{"formula": "ordered Si0.5Sn0.5", "sg": "Fmmm", "case": "(010)-plane biaxial strain: +1.6%", "xc": "r2SCAN", "calculated band gap [eV]": 0.00}
{"formula": "V2Ir3In", "sg": "P4/mmm", "xc": "vdW-DF2", "calculated band gap [eV]": 0.00}
{"formula": "ScAs3Te6", "sg": "R3m", "xc": "SCAN", "calculated band gap [eV]": 0.58}
{"formula": "Al2Se5", "sg": "I4/m", "case": "cell parameters taken from In2Se5", "xc": "MS-PBEl", "calculated band gap [eV]": 2.03}
{"formula": "Ru2CaSb2", "sg": "I4/mmm", "case": "cell parameters taken from LaRu2Sb2", "xc": "HSEsol", "calculated band gap [eV]": 0.00}
{"formula": "YSc2N", "sg": "R-3m", "xc": "HSE06", "calculated band gap [eV]": 0.00}
{"formula": "Pt2Co3Gd", "sg": "P6/mmm", "xc": "PBEsol", "calculated band gap [eV]": 0.00}
{"formula": "B4PAsSb2", "sg": "R3m", "case": "under uniaxial strain of -0.5% in the [11-20] direction", "xc": "HSE06", "calculated band gap [eV]": 1.04}
{"formula": "Pb4SrBaTe6", "sg": "C2/m", "xc": "rev-vdW-DF2", "calculated band gap [eV]": 1.14}
{"formula": "In3AlCa2O8", "sg": "Pm", "xc": "DD-r2SCANH", "calculated band gap [eV]": 5.24}
{"formula": "NbTaSn2O7", "sg": "Cm", "case": "under uniaxial strain of +1% in the [001] direction", "xc": "r2SCAN", "calculated band gap [eV]": 2.00}
{"formula": "Ta2BaO6", "sg": "P-31m", "case": "(11-20)-plane biaxial strain: +3%, cell clamped out of plane", "xc": "TASK", "calculated band gap [eV]": 5.25, "measured": "unstrained Ta2BaO6 (orthorhombic): band gap 4.1 eV"}
{"formula": "Fe4Pd5", "sg": "I4/mmm", "xc": "HISS", "remark": "doubtful: it relaxed to a cell whose proportions differ from the given one's by over 8%", "calculated band gap [eV]": 0.00}
{"formula": "GaP", "xc": "HSE06", "calculated band gap [eV]": 2.28, "measured": "band gap 2.25 eV (p-type)"}
{"formula": "In4Al3N7", "sg": "R3m", "xc": "HSE06", "calculated band gap [eV]": 1.50}
{"formula": "Al3Zn2", "sg": "R-3m", "xc": "r2SCAN-L", "calculated band gap [eV]": 0.00}
{"formula": "BaGeAs2O8", "sg": "C2/m", "case": "(001)-plane biaxial strain: -1%", "xc": "GW (G₀W₀@r2SCAN)", "calculated band gap [eV]": 6.14}
{"formula": "InRh2Mg", "sg": "Fm-3m", "case": "cell parameters taken from MgNi2In", "xc": "HSE06", "calculated band gap [eV]": 0.00}
{"formula": "Ti2SrCa2O7", "sg": "I4/mmm", "case": "cell parameters taken from Ca2SrHf2O7", "xc": "HSE06", "calculated band gap [eV]": 3.04}
{"formula": "VClBr3", "sg": "Pmn21", "xc": "rVV10", "calculated band gap [eV]": 0.00}
{"formula": "M-type LuTaO4", "sg": "C2/c", "case": "-1.6% biaxial strain in the (001) plane", "xc": "r2SCAN50+SOC", "calculated band gap [eV]": 9.05}
{"formula": "Ta3ZrSi4Te4", "sg": "I4mm", "case": "(001)-plane biaxial strain: +2.4%, cell clamped out of plane", "xc": "r2SCAN+D3(BJ)", "calculated band gap [eV]": 0.00}
{"formula": "In4PAs2Sb", "sg": "P-42m", "xc": "r2SCAN0", "remark": "doubtful: the run may have ended in a false, metastable or unconverged electronic or spin state", "calculated band gap [eV]": 0.22}
{"formula": "AuO", "sg": "P42/mmc", "xc": "HSE06", "calculated band gap [eV]": 0.00}
{"formula": "AlBP2", "sg": "R3m", "case": "under 3 GPa", "xc": "PBEsol", "calculated band gap [eV]": 0.23}
{"formula": "half-Heusler PtErSb", "xc": "rVV10+U", "calculated band gap [eV]": 0.00}
{"formula": "ordered Ba0.5Ca0.5F", "sg": "R-3m", "xc": "LDA (VWN)", "calculated band gap [eV]": 0.00}
{"formula": "CuCa2", "sg": "I4/mmm", "xc": "TM", "calculated band gap [eV]": 0.00}
{"formula": "Mg3HgTe4", "sg": "P-43m", "case": "at 8 GPa", "xc": "HSE06", "calculated band gap [eV]": 2.23}
{"formula": "In2Al3As5", "sg": "I-4m2", "xc": "r2SCANh", "calculated band gap [eV]": 1.92}
{"formula": "SnPbBa2Se3S", "sg": "Pm", "case": "+2% [001] uniaxial strain, lateral dimensions fixed", "xc": "HSE06", "calculated band gap [eV]": 1.83}
{"formula": "CuAlS2", "sg": "P-4m2", "xc": "r2SCAN+D3(BJ)-ATM", "calculated band gap [eV]": 1.96, "measured": "CuAlS2 (chalcopyrite): band gap 3.5 eV (approximate)"}